First-principles data

r2SCAN run on GdHTe [P-6m2] finished: density = 7.86 g/cm³, energy above the lowest-energy combination of other phases = -112 meV/atom, E_coh per atom = 4.21 eV/atom
r2SCAN run on PrRhGe3 [I4mm, No. 107] finished: density = 7.82 g/cm³, energy above the lowest-energy combination of other phases = -19 meV/atom, Fermi-level density of states = 0.29 per eV per atom
PBE run on hcp Sc [P63/mmc] finished: density = 3.03 g/cm³, energy above the lowest-energy combination of other phases = 0 meV/atom, E_coh per atom = 4.12 eV/atom, Fermi-level density of states = 2.09 per eV per atom [measured: density 2.99 g/cm³ (hexagonal, 298 K), cohesive energy 377.8 kJ/mol (enthalpy of atomisation)]
PBE run on Ca2PdPt [Fm-3m] finished: density = 7.34 g/cm³, energy above the lowest-energy combination of other phases = 13 meV/atom, E_coh per atom = 4.05 eV/atom, Fermi-level density of states = 0.25 per eV per atom
r2SCAN run on LaLu2Cu3Si3 [P-6m2, No. 187] finished: density = 7.57 g/cm³, E_coh per atom = 4.93 eV/atom, Fermi-level density of states = 0.317 per eV per atom
r2SCAN+rVV10 run on wittichenite BiCu3S3 finished: density = 6.33 g/cm³, energy above the lowest-energy combination of other phases = 16 meV/atom, E_coh per atom = 3.74 eV/atom [measured: density 6.19 g/cm³ (wittichenite)]
PBE run on CeRh [Cmcm] finished: density = 9.19 g/cm³, energy above the lowest-energy combination of other phases = -90 meV/atom, E_coh per atom = 5.80 eV/atom, Fermi-level density of states = 1.85 per eV per atom
r2SCAN run on CaHf2Pt2 [I4/mmm], no spin finished: density = 12.76 g/cm³, E_coh per atom = 6.15 eV/atom, Fermi-level density of states = 0.61 per eV per atom
r2SCAN run on GdAlSi [I41md] finished: density = 5.70 g/cm³, energy above the lowest-energy combination of other phases = -43 meV/atom, E_coh per atom = 4.76 eV/atom, Fermi-level density of states = 0.08 per eV per atom
r2SCAN run on ErHS [P4/nmm, No. 129] finished: density = 7.49 g/cm³, energy above the lowest-energy combination of other phases = 86 meV/atom
r2SCAN run on ZrGe2 [Cmcm, No. 63] finished: density = 7.17 g/cm³, energy above the lowest-energy combination of other phases = -43 meV/atom, E_coh per atom = 5.11 eV/atom, Fermi-level density of states = 0.26 per eV per atom
r2SCAN run on Nd8HgS9F8 [I4/mmm] finished: density = 6.24 g/cm³, Fermi-level density of states = 0.018 per eV per atom
r2SCAN+rVV10 run on Gd2TeS2 [Immm, No. 71] finished: density = 5.45 g/cm³, energy above the lowest-energy combination of other phases = 32 meV/atom, E_coh per atom = 5.56 eV/atom
r2SCAN run on Sr2AuO2I [R-3m, No. 166] finished: density = 5.91 g/cm³, energy above the lowest-energy combination of other phases = 7 meV/atom, E_coh per atom = 4.41 eV/atom
r2SCAN run on NpAuPb [F-43m, No. 216] finished: density = 12.84 g/cm³, energy above the lowest-energy combination of other phases = -79 meV/atom, E_coh per atom = 4.07 eV/atom, Fermi-level density of states = 0.06 per eV per atom
r2SCAN+rVV10 run on BaLuInTe4 [Pnma, No. 62] finished: density = 6.62 g/cm³, energy above the lowest-energy combination of other phases = 49 meV/atom, E_coh per atom = 4.09 eV/atom